Cu2SiTe3 (Cc, monoclinic), H interstitial defect; a hydrogen-like model (on r2SCAN's band mass) (remark: a hydrogen-like estimate); acceptor charge transition level referenced to the VBM 0.03 eV; depth ΔE of the deepest defect level from the closer of E_c and E_v 0.03 eV
Y2HfO5 (Pnma, orthorhombic), O vacancy defect; r2SCAN, against HSE06's band edges; acceptor charge transition level referenced to the VBM 4.60 eV
Cd2Zn2PSe2Br (Pc, monoclinic), substitutional Li impurity at the Zn site; r2SCAN+rVV10, against HSE06's band edges; acceptor charge transition level referenced to the VBM 0.88 eV; depth ΔE of the deepest defect level from the closer of E_c and E_v 0.88 eV
Sr12Ga8Al6O32Te (I-4, tetragonal), substitutional Na impurity at the Sr site; r2SCAN, against HSE06's band edges; acceptor charge transition level referenced to the VBM 1.25 eV; depth ΔE of the deepest defect level from the closer of E_c and E_v 1.10 eV
Cs4Mg3Cd3Te8 (I222), Li on Mg's site; r2SCAN+rVV10, against HSE06's band edges; acceptor charge transition level referenced to the VBM 0.71 eV; depth ΔE of the deepest defect level from the closer of E_c and E_v 0.71 eV
ZrIBr2 (Pmmn, orthorhombic), H interstitial defect; r2SCAN+rVV10, against HSE06's band edges; acceptor charge transition level referenced to the VBM 0.38 eV; depth ΔE of the deepest defect level from the closer of E_c and E_v 0.38 eV
K2MgZnAs2 (Ibam, orthorhombic), K vacancy defect; a hydrogen-like model (on r2SCAN+rVV10's band mass) (remark: a hydrogen-like estimate); acceptor charge transition level referenced to the VBM 0.07 eV; depth ΔE of the deepest defect level from the closer of E_c and E_v 0.07 eV
Ba3Sn2Te6 (R-3c, rhombohedral), H interstitial defect; r2SCAN, against HSE06's band edges; acceptor charge transition level referenced to the VBM 0.81 eV; depth ΔE of the deepest defect level from the closer of E_c and E_v 0.63 eV; ΔE_form(H_i, q = +1) at the VBM 0.84 eV
Cu2Ga2TeS3 (C2, monoclinic), substitutional Zn impurity at the Cu site; r2SCAN, against HSE06's band edges; acceptor charge transition level referenced to the VBM 1.77 eV
nitryl hexafluoroantimonate (Cmmm, orthorhombic), substitutional Si impurity at the N site; r2SCAN+rVV10, against HSE06's band edges; acceptor charge transition level referenced to the VBM 4.75 eV; classical barrier for nonradiative carrier capture 2.39 eV; acceptor-related emission peak energy 3.48 eV
Li3La4ZnSbO4Te3 (Cm, monoclinic), substitutional Ca impurity at the La site; a hydrogen-like model (on r2SCAN's band mass) (remark: a hydrogen-like estimate); acceptor charge transition level referenced to the VBM 0.02 eV; depth ΔE of the deepest defect level from the closer of E_c and E_v 0.02 eV
Sr2PBr (R-3m, rhombohedral), substitutional Rb impurity at the Sr site; r2SCAN+rVV10, against HSE06's band edges; acceptor charge transition level referenced to the VBM 0.78 eV; depth ΔE of the deepest defect level from the closer of E_c and E_v 0.78 eV; acceptor-related emission peak energy 1.12 eV; classical barrier for nonradiative carrier capture 0.96 eV
GaAl4As3P2 (P21), Ge on As's site; r2SCAN, against HSE06's band edges; acceptor charge transition level referenced to the VBM 0.47 eV; depth ΔE of the deepest defect level from the closer of E_c and E_v 0.47 eV; acceptor-related emission peak energy 1.77 eV; classical barrier for nonradiative carrier capture 5.99 eV
RbZn2GaSe3S (C2/c), As on Se's site; r2SCAN, against HSE06's band edges; acceptor charge transition level referenced to the VBM 1.19 eV; depth ΔE of the deepest defect level from the closer of E_c and E_v 1.19 eV; classical barrier for nonradiative carrier capture 0.61 eV
thortveitite (scandium pyrosilicate) (C2/m, monoclinic), F interstitial defect; r2SCAN, against HSE06's band edges; acceptor charge transition level referenced to the VBM 1.75 eV; depth ΔE of the deepest defect level from the closer of E_c and E_v 1.75 eV
Lu3BiS6 (Ia-3, cubic), substitutional Fe impurity at the Lu site; r2SCAN, against HSE06's band edges; acceptor charge transition level referenced to the VBM 1.04 eV; depth ΔE of the deepest defect level from the closer of E_c and E_v 1.04 eV
Sr3SbI3 (I4132, cubic), substitutional Te impurity at the I site; r2SCAN, against HSE06's band edges; acceptor charge transition level referenced to the VBM 0.71 eV; depth ΔE of the deepest defect level from the closer of E_c and E_v 0.71 eV; acceptor-related emission peak energy 1.18 eV; classical barrier for nonradiative carrier capture 0.85 eV
Li3La4CuO4Te4 (P-42m, tetragonal), substitutional Ca impurity at the La site; a hydrogen-like model (on r2SCAN's band mass) (remark: a hydrogen-like estimate); acceptor charge transition level referenced to the VBM 0.04 eV; depth ΔE of the deepest defect level from the closer of E_c and E_v 0.04 eV
SnGe3(SeO3)8 (R-3, rhombohedral), substitutional As impurity at the Se site; r2SCAN+rVV10, against HSE06's band edges; acceptor charge transition level referenced to the VBM 2.55 eV; depth ΔE of the deepest defect level from the closer of E_c and E_v 2.52 eV
ordered Cd0.2Zn0.8S (I-4, tetragonal), substitutional P impurity at the S site; r2SCAN+rVV10, against HSE06's band edges; acceptor charge transition level referenced to the VBM 1.03 eV; depth ΔE of the deepest defect level from the closer of E_c and E_v 1.03 eV; acceptor-related emission peak energy 1.67 eV; classical barrier for nonradiative carrier capture 1.80 eV
(COS)(CO2)5 (Pc), N on O's site; r2SCAN+rVV10, against HSE06's band edges; acceptor charge transition level referenced to the VBM 4.07 eV; depth ΔE of the deepest defect level from the closer of E_c and E_v 2.06 eV; acceptor-related emission peak energy 1.60 eV; classical barrier for nonradiative carrier capture 1.38 eV
CdBeS2 (Pna21, orthorhombic), substitutional P impurity at the S site; r2SCAN+rVV10, against HSE06's band edges; acceptor charge transition level referenced to the VBM 1.38 eV; depth ΔE of the deepest defect level from the closer of E_c and E_v 1.38 eV; acceptor-related emission peak energy 1.92 eV; classical barrier for nonradiative carrier capture 2.73 eV
RbKCu2Te2 (P-3m1, trigonal), H interstitial defect; r2SCAN, against HSE06's band edges; acceptor charge transition level referenced to the VBM 0.50 eV; depth ΔE of the deepest defect level from the closer of E_c and E_v 0.50 eV
Rb2ScAl9C2Se12 (P-4m2), B on C's site; r2SCAN, against HSE06's band edges; acceptor charge transition level referenced to the VBM 0.61 eV; depth ΔE of the deepest defect level from the closer of E_c and E_v 0.61 eV
ZnBeSe2 (Pna21), As on Se's site; r2SCAN, against HSE06's band edges; acceptor charge transition level referenced to the VBM 0.88 eV; depth ΔE of the deepest defect level from the closer of E_c and E_v 0.88 eV; acceptor-related emission peak energy 2.39 eV; classical barrier for nonradiative carrier capture 3.83 eV
AlSi3C3N (P3m1, trigonal), substitutional Be impurity at the Al site; r2SCAN, against HSE06's band edges; acceptor charge transition level referenced to the VBM 0.43 eV; depth ΔE of the deepest defect level from the closer of E_c and E_v 0.43 eV; defect PL peak position 1.89 eV; classical barrier for nonradiative carrier capture 1.08 eV
RbScAl4CTeSe5 (Cm, monoclinic), substitutional B impurity at the C site; r2SCAN, against HSE06's band edges; acceptor charge transition level referenced to the VBM 0.40 eV; depth ΔE of the deepest defect level from the closer of E_c and E_v 0.40 eV
CdBe3Se4 (Pmn21), As on Se's site; r2SCAN+rVV10, against HSE06's band edges; acceptor charge transition level referenced to the VBM 1.18 eV; depth ΔE of the deepest defect level from the closer of E_c and E_v 1.18 eV; acceptor-related emission peak energy 2.07 eV; classical barrier for nonradiative carrier capture 3.20 eV
LiBeB5As (C2/m, monoclinic), substitutional Ge impurity at the As site; r2SCAN+rVV10, against HSE06's band edges; acceptor charge transition level referenced to the VBM 0.43 eV; depth ΔE of the deepest defect level from the closer of E_c and E_v 0.43 eV; acceptor-related emission peak energy 2.41 eV; classical barrier for nonradiative carrier capture 7.84 eV
AlPoI (Pnma), Be on Al's site; r2SCAN+rVV10, against HSE06's band edges; acceptor charge transition level referenced to the VBM 0.69 eV; depth ΔE of the deepest defect level from the closer of E_c and E_v 0.69 eV; classical barrier for nonradiative carrier capture 1.74 eV
AgGaAl2S5 (P21, monoclinic), substitutional P impurity at the S site; r2SCAN, against HSE06's band edges; acceptor charge transition level referenced to the VBM 0.78 eV; depth ΔE of the deepest defect level from the closer of E_c and E_v 0.78 eV; acceptor-related emission peak energy 1.75 eV; classical barrier for nonradiative carrier capture 2.48 eV
PbMg4Zn14Sn3Te2O32 (C2, monoclinic), substitutional Li impurity at the Zn site; r2SCAN, against HSE06's band edges; acceptor charge transition level referenced to the VBM 1.15 eV; depth ΔE of the deepest defect level from the closer of E_c and E_v 1.15 eV